{"compound": "Ag2HgSiSeTe3", "space_group": "Cm", "method": "PET-OMat-S (machine-learned potential)", "E_f [eV/atom]": -0.15}
{"compound": "(0001) Sc4Co2Au surface", "space_group": "R-3m", "system": "21.3 Å thick film", "method": "r2SCAN meta-GGA", "density of states N(E) averaged over approximately E_F ± 0.2 eV [states/eV per atom]": 0.558}
{"compound": "(110) Nb2Rh3Zn surface", "space_group": "P4/mmm", "system": "4.1 Å thick film", "method": "GGA-PBEsol", "surface energy σ [J m⁻²]": 2.33}
{"compound": "Ca2CuN2", "space_group": "I4/mmm", "method": "r²SCAN-L", "density of states N(E) averaged over approximately E_F ± 0.4 eV [states/eV per atom]": 0.622}